DFT results

Crystal & Space group & System & Functional & Result \\
\hline
CoNiSe4 & P2/m, No. 10 & (110) slab, 11.6 Å thick layer & DFT (PBEsol) & mean nearest-neighbour (NN) spacing 2.339 angstrom; film thickness (nucleus to nucleus) 10.01 angstrom; shortest interatomic distance d_min 2.257 angstrom \\
Hf2NbN3 & Cmcm, No. 63 & (001) slab, 8.9 Å thick layer & DFT (PBEsol) & mean nearest-neighbour (NN) spacing 2.170 angstrom; film thickness (nucleus to nucleus) 7.098 angstrom; shortest interatomic distance d_min 2.106 angstrom \\
HfC & - & (001) film, about 12 Å thick, with Nb for the outermost Hf & DFT (PBEsol) & mean nearest-neighbour (NN) spacing 2.178 angstrom; separation of the outermost nuclei along the surface normal 9.102 angstrom; substituent–host NN distance in the slab 2.033 angstrom \\
MnFeNi & I4mm & (110) surface, 5.2 Å film & DFT (PBEsol) & mean nearest-neighbour (NN) spacing 2.403 angstrom; film thickness (nucleus to nucleus) 4.065 angstrom; shortest interatomic distance d_min 2.376 angstrom \\
rutile (titanium dioxide) & - & (100) slab, 9.2 Å thick layer & DFT (PBEsol) & mean nearest-neighbour (NN) spacing 1.845 angstrom; film thickness (nucleus to nucleus) 8.799 angstrom; shortest interatomic distance d_min 1.825 angstrom \\
rock-salt ScN & Fm-3m & (001) surface, 15.8 Å film & DFT (PBE) & mean nearest-neighbour (NN) spacing 2.218 angstrom; film thickness (nucleus to nucleus) 13.43 angstrom; shortest interatomic distance d_min 2.181 angstrom \\
Sc2AlN3 & P-3m1, No. 164 & (10-10) slab, 13.4 Å thick layer & DFT (PBE) & mean nearest-neighbour (NN) spacing 2.058 angstrom; film thickness (nucleus to nucleus) 12.17 angstrom; shortest interatomic distance d_min 1.893 angstrom \\
nickel diarsenide & Fm-3m, No. 225 & (311) slab, 8.8 Å thick layer & DFT (PBE) & mean nearest-neighbour (NN) spacing 2.434 angstrom; film thickness (nucleus to nucleus) 7.444 angstrom; shortest interatomic distance d_min 2.358 angstrom \\
Ga2Al2PN3 & Fmm2 & (110) surface, 11.9 Å film & DFT (PBE) & mean nearest-neighbour (NN) spacing 1.947 angstrom; film thickness (nucleus to nucleus) 11.07 angstrom; shortest interatomic distance d_min 1.802 angstrom \\
RuCoGaAl & P4mm, No. 99 & (110) slab, 4.2 Å thick layer & DFT (PBE) & mean nearest-neighbour (NN) spacing 2.465 angstrom; film thickness (nucleus to nucleus) 2.445 angstrom; shortest interatomic distance d_min 2.417 angstrom \\
MnGeCl6 & R3, No. 146 & 2D form, 2-layer-thick film & rev-vdW-DF2 & mean nearest-neighbour (NN) spacing 2.353 angstrom; separation of the outermost nuclei along the surface normal 8.508 angstrom; mean spacing of neighbouring layers 5.785 angstrom \\
HfO2 & P42/nmc & (100) surface, 8.8 Å film & DFT-LDA & mean nearest-neighbour (NN) spacing 2.034 angstrom; film thickness (nucleus to nucleus) 7.193 angstrom; shortest interatomic distance d_min 1.989 angstrom \\